compound; space group; case; functional; remark; result
amorphous InZnO_x (In/Zn = 1/5); -; "O atom (of a hydroxyl; neighbours Zn at 2.02 Å (which has 4 O), In at 2.21 Å (6 O), In at 2.42 Å (5 O); H at 0.986 Å; 0.99 Å from the defect) at interstitial H (charge -1; as a hydroxyl; nearest metals Zn at 2.5 Å, Zn at 2.5 Å, Zn at 2.6 Å, Zn at 2.7 Å and In at 2.9 Å)"; r²SCAN ΔSCF; "a learned potential made the glass; it may ionize in a larger cell; metals trap two of the electrons, and in HSE06 such forms are almost never as stable as charge +1; includes a lasting rearrangement of the glass; without the cell's charged background, about 0.2 eV higher per unit of positive charge"; O 1s BE shift vs. mean O BE of the defect-free film 1.37 eV
α-cristobalite SiO2(101) with 4.9 single silanols per nm²; -; band of the Hf-Cl stretch of Cl bonded to Hf (one mode per cell) at the reacting site after the step Zn-O-H* + HfCl4 → Zn-O-HfCl3* + HCl (earlier: ZnMe2 binds at O-H and loses Me as CH4, then H2O replaces the grafted group's Me with OH, releasing CH4), 1.6 nm² cell; rev-vdW-DF2; "not checked against measurements; the product may have lower forms; less sure, as it couples to atoms that were held"; per-cell infrared absorption intensity for light polarized normal to the surface 2.2 km/mol
non-crystalline ZrF4; -; reaction ZrH3* + F* → Zr vacancy + ZrH3F(g) at a top Zr atom (originally bonded to 6 F), A = 1.39 nm² per surface cell; ωB97M-V//r²SCAN+rVV10; "not checked against measurements; one site of one small amorphous model"; E_des of the etch product 3.73 eV
fluorinated wurtzite ZnO(10-10), with 11.9 F per nm²; -; "surface Zn atom (bonded to 2 F and O, and to Cl of the adsorbate; 1.4 Å below the adsorbate-free surface's top heavy atom) beside intact adsorbed HfCl4, coverage 0.75 per nm²"; PBEsol ΔSCF on r²SCAN+rVV10 geometries; "its lab check passed, but had no case like this; the surface is metastable, as it has a lower form; at best metastable, as a reacted form is lower; a bond of the surface opens"; zinc 2p3/2 core-electron binding energy shift (ΔCEBE) from the same level in the substrate 1.10 eV
amorphous Ga-Zn oxide (Ga:Zn = 1:2); -; "Zn atom (bonded to 4 O; 2.93 Å from the defect) at interstitial H (charge -1; as H on metal; nearest metals Ga at 1.5 Å, Ga at 2.6 Å, Zn at 2.9 Å, Zn at 3.0 Å and Ga at 3.1 Å)"; DFT (r2SCAN); "such values missed their lab check; a learned potential made the glass; usually not the lowest form at this charge; includes a lasting rearrangement of the glass"; "C_Q (e²qQ/h) of ⁶⁷Zn 25.7 MHz; EFG tensor asymmetry 0.69"
gaseous Zr(iPr)Cl3; -; name: trichloro(isopropyl)zirconium; binary-encounter-Bethe (BEB) theory on G0W0 levels//ωB97X-D3(BJ); not checked against measurements; "total ionisation cross section σ_ion for 70 eV electrons 23.4 Å²; total ionisation cross section σ_ion for 100 eV electrons 22.5 Å²; total ionisation cross section σ_ion for 200 eV electrons 17.5 Å²; total ionisation cross section σ_ion for 500 eV electrons 10.1 Å²; total ionisation cross section σ_ion for 1000 eV electrons 6.06 Å²"
Au; Fm-3m; interstitial Cl at the 1/2⟨110⟩ 60° dislocation, Burgers vector 1/2⟨110⟩, line along ⟨110⟩, glide plane (111), one defect per 8.7 Å of line; DFT (PBEsol); the same calculation in r2SCAN missed its lab check in other metals; binding energy to the dislocation (positive = attractive) 2.26 eV
bare Ru(0001); -; band of the C-O stretch of O bonded to C and Ru (one mode per cell) at the reacting site after the step CoCp(CO)2 → Co(C5H5)(CO)* + CO*, 1.0 nm² cell; rev-vdW-DF2; "such values missed their lab check in r2SCAN+rVV10; the product may have lower forms"; harmonic frequency 1444 cm⁻¹
Ag/MgO(100) (single adatom, bare surface); -; -; transition-state theory on PBEsol with r²SCAN+rVV10's prefactor; "the same calculation in r2SCAN+rVV10 missed its lab check on barriers; only a scale, as the barrier is under 3 kT"; hop frequency per pathway in the easiest direction at 400 °C 4.7e+10 s⁻¹
monoclinic ZrO2; P21/c; Pd on Zr's site, charge -1, spin 1/2, about C1 symmetry, nucleus: Zr with 7 O at 2.00 to 2.32 Å, 3.94 Å from the atom with the most spin; PBEsol on HSE06 geometries; "hardly checked against measurements for such a metal; the isotropic part lacks core polarization"; axial hyperfine parameter b of ⁹¹Zr (defined by A∥ = a + 2b) -1.62 MHz
gaseous GaFCl; -; name: chlorofluorogallium; binary-encounter-Bethe (BEB) theory on G0W0 levels//ωB97X-D3(BJ); not checked against measurements; "total ionisation cross section σ_ion for 70 eV electrons 7.26 Å²; total ionisation cross section σ_ion for 100 eV electrons 7.28 Å²; total ionisation cross section σ_ion for 200 eV electrons 6.20 Å²; total ionisation cross section σ_ion for 500 eV electrons 3.99 Å²; total ionisation cross section σ_ion for 1000 eV electrons 2.55 Å²"
orthorhombic Si2CN4; #41; Ca(Si) defect; DD-RSH-CAM; -; "d_min(Ca–N), q = +4 2.43 angstrom; off-center distance of the Ca dopant, charge state +4 3.56 angstrom; d_min(Ca–N), q = +1 2.31 angstrom; off-center distance of the Ca dopant, charge state +1 1.13 angstrom; d_min(Ca–N), q = 0 2.24 angstrom; off-center distance of the Ca dopant, charge state 0 1.11 angstrom"
missing O atom with H added, near the boundary of amorphous HfO2 on amorphous InGaZnO4; -; 6.3 angstroms inside the InGaZnO4 (amorphous) from interface 1; HISS; "one site in one model; shallow levels aren't counted; the passivant doesn't stay bonded at the defect; includes a wider rearrangement of the stack; its depth differs with its charge"; "stable charge state at the VBM of amorphous InGaZnO4 3 e; thermodynamically stable charge state for E_F at the a-InGaZnO4 CBM 1 e"
adsorbed CH3CCH on Rh(100); -; -; r²SCAN+rVV10//rev-vdW-DF2; the same calculation in rev-vdW-DF2 missed its lab check on binding energies; "harmonic free energy of adsorption at 10 Pa and 200 °C -2.34 eV; harmonic free energy of adsorption at 10 Pa and 300 °C -2.07 eV; harmonic free energy of adsorption at 10 Pa and 400 °C -1.81 eV"
HfZrO4; Pc; La on Zr's site next to Ti on Hf's site, polar orthorhombic phase, Hf and Zr in alternate (001) planes, charge -1, atom: Ti with 7 O at 1.85 to 2.42 Å, part of the defect; HSE06 ΔSCF on r²SCAN geometries; such values missed their lab check, which had only other elements; Ti 2p core-level binding energy shift relative to substitutional Ti on the Hf site in charge state 0 -0.36 eV
zinc-blende AlAs; #216; Ti(Al) defect, spin magnetic moments of 1 and 2 μB in charge states 0 and -1, respectively; DD-r²SCAN; -; "charge-state transition level (0/−1) referenced to the VBM 1.76 eV; charge-state transition level (0/−1) under the CBM 0.59 eV"
amorphous indium gallium zinc oxide with an atomic ratio of In:Ga:Zn = 1:1:2; -; "Ga atom (bonded to 4 O; 2.84 Å from the defect) at an O vacancy with one H 4.3 Å away (charge -1; as H on metal; the missing O was bonded to 2 In and 2 Zn; the metals nearest to the vacant site are In at 1.7 Å, Zn at 1.9 Å, Zn at 2.0 Å, Zn at 2.6 Å and Zn at 3.3 Å)"; LAK on r²SCAN geometries; "such values missed their lab check; a learned potential made the glass; it may ionize in a larger cell; metals trap two of the electrons, and in HSE06 such forms are almost never as stable as charge +1; includes a lasting rearrangement of the glass"; C_Q(⁷¹Ga) -21.1 MHz
a-Ga-Zn-O (Ga:Zn = 2:1) containing an F_i defect; -; mean across sites, E_F at CBM, reservoir ½F2; HSE06 (relaxed in HSE06); "a learned potential made the glass; not checked against measurements"; E_f (q = -1) -3.61 eV
hydroxylated monoclinic HfO2(001), with 7.6 bridging OH per nm²; -; ordered monolayer of the silanetriol C12H28O3Si (O-H* + R-Si(OH)3 → O-Si(OH)2R* + H2O, R = dodecyl), 3.79 molecules per nm², 1 per cell; rev-vdW-DF2; "this kind of calculation missed its lab check; such changes were mostly too negative; the silanes aren't cross-linked"; coating-induced vacuum level shift without band bending -0.54 eV
RP-structured Ba4Ti3O10; -; (001)-oriented film under 0% biaxial strain, space group Fmm2 (No. 42); r²SCAN+rVV10; not checked against measurements; "mean bond distance around Ba 2.808 angstrom; minimum Ba bond distance d_min 2.733 angstrom; effective number of neighbours coordinating barium 10.4; maximum displacement d_max of Ba from its ideal site 0.09 angstrom; mean bond distance around Ti 1.967 angstrom; minimum Ti bond distance d_min 1.873 angstrom"
Sn interstitial in a-ZrO2; -; E_F at midgap; DFT (r2SCAN); "not checked against measurements; a learned potential made the glass"; ground-state charge state 4 e
α-Al2O3; #167; Pb(Al) defect, spin magnetic moments of 1 and 0 μB in charge states 0 and -1, respectively; hybrid DFT (HSE06); -; "generalised configuration coordinate offset ΔQ between the 0 and -1 charge states 2.36 amu^½ Å; maximum displacement of any atom between the q = 0 and q = -1 geometries 0.14 angstrom"
clean Si(001)-2×1; -; reaction SnH4(g) → SnH3* + H* (dissociative adsorption) at the two atoms of one dimer (bare Ge and bare Ge), 2.36 nm² cell; r²SCAN+rVV10; this method missed its lab check on barriers; surface reaction barrier from the adsorbed reactant, E_act 0.24 eV
4H-SiC (P63mc) with S on 6.25% of the Si sites (3.0×10²¹ cm⁻³); -; periodic array of neutral dopants, site beside 4 C (quasi-cubic), at the undoped r2SCAN lattice, site symmetry m, no spin-orbit coupling; LAK on r²SCAN geometries; not checked against measurements; "doping-induced valence band edge shift (aligned at the host cores) 0.036 eV; unfolded weight at the valence band edge E_v 84 %; S character at the top of the valence band 4.8 %; shift of the conduction band minimum on doping, referenced to the host atomic cores -0.067 eV; unfolded spectral weight of the conduction band minimum 87 %; atom-projected weight of S at the conduction band edge E_C 11 %"